Simulation summary

According to r²SCAN, monoclinic Sr₂AmNbO₆ [P2₁/c] has a magnetization M of 0.60 μB per atom.

According to r²SCAN, tetragonal VAuAl [P4/nmm] has a Fermi-level DOS projected onto V 3d orbitals (per eV per V atom) of 0.94, a Fermi-level DOS projected onto Au 5d orbitals (per eV per Au atom) of 0.076 and a Fermi-level DOS projected onto Al 3p orbitals (per eV per Al atom) of 0.24.

According to r²SCAN, tetragonal HfTaMn [I4mm] has a theoretical electronic band gap Eg with SOC included of 0.00 eV.

According to r²SCAN+rVV10, monoclinic Rb₃Tl₂PaS₆ [C2/m] has a formation enthalpy of -1.21 eV/atom.

At the r²SCAN level, Cu2ZnIrO6 [R3] shows a theoretical band-gap energy of 0.00 eV.

At the r²SCAN level, orthorhombic V₄GaC₂ [Cmcm] shows a formation enthalpy of -0.53 eV/atom.

According to r²SCAN+rVV10, C5H5AgClN5O4 [P-1] has a mean atoms-in-molecules (AIM) charge on Ag of 0.60 e, a mean atoms-in-molecules (AIM) charge on C of 0.88 e, a mean atoms-in-molecules (AIM) charge on O of -1.05 e, a mean atoms-in-molecules (AIM) charge on N of -1.12 e, a mean atoms-in-molecules (AIM) charge on H of 0.30 e and a mean atoms-in-molecules (AIM) charge on Cl of 3.30 e.

At the r²SCAN level, tetragonal Y₃Pt₁₂Zn [P4/mmm] shows an yttrium 4d occupation number per atom of 2.2, a band center ε_4d − EF of occupied Y states of -3.35 eV, a platinum 5d occupation number per atom of 9.0, a band center ε_5d − EF of occupied Pt states of -3.09 eV, a zinc 3d occupation number per atom of 10 and a band center ε_3d − EF of occupied Zn states of -7.01 eV.